Computed values

When Nb2Pd3Pt3 (space group C222) is calculated with r2SCAN+rVV10 (remark: doubtful: it includes the strain energy of another functional's geometry), the formation enthalpy is -0.6 eV per atom.

When RbLiHgTe2 (space group I-4m2) is calculated with PET-OMAD-S (machine-learned potential), the formation enthalpy is -0.8 eV per atom.

When K2ZnO2 (space group I4/mmm) is calculated with SevenNet-0 (machine-learned potential), the formation enthalpy is -1.3 eV per atom.

We ran LAK on HfPdAgCd (space group F-43m) and found that its formation enthalpy is -0.2 eV per atom.

When Ta3C2S (space group P63/mmc) is calculated with DFT (PBEsol), the formation enthalpy is -0.8 eV per atom.

We ran SevenNet-l3i5 (machine-learned potential) on CdGdPtGe2 (space group I-4m2) and found that its formation enthalpy is -0.5 eV per atom.

We ran r2SCAN meta-GGA on Ti2Ru5Ir (space group Amm2) and found that its formation enthalpy is -0.3 eV per atom.

We ran HSE06 hybrid DFT on Pb2HgSnSe4 (space group P2/m) and found that its formation enthalpy is -0.4 eV per atom.

We ran HSE06 hybrid DFT on Cu3Au-type PtNi3 and found that its formation enthalpy is -0.2 eV per atom.

We ran RPA@r2SCAN on ZnCN2 (space group R-3m) and found that its formation enthalpy is 0.0 eV per atom.

When Ba3Mg3Pd3ZnCd2 (space group Cm) is calculated with MACE-MPA-0 (machine-learned potential), the formation enthalpy is -0.4 eV per atom.

We ran optB88-vdW on Sc2MoN4 (space group Fddd) (remark: doubtful: it includes the strain energy of another functional's geometry) and found that its formation enthalpy is -1.3 eV per atom.

We ran r2SCAN meta-GGA on Ga2Se2Te (space group I4_1md) and found that its formation enthalpy is -0.6 eV per atom.

When Cs2NbOF5 (space group I4mm) is calculated with r2SCAN+D3(BJ)-ATM, the formation enthalpy is -3.3 eV per atom.

When Mg5TaO6 (space group C2/m) is calculated with r2SCAN meta-GGA (remark: doubtful: a missing or small moment may come from starting with too little spin, or none), the formation enthalpy is -2.4 eV per atom.

When Sr4Li3AgAs4 (space group Imm2) is calculated with r2SCAN meta-GGA, the formation enthalpy is -1.1 eV per atom.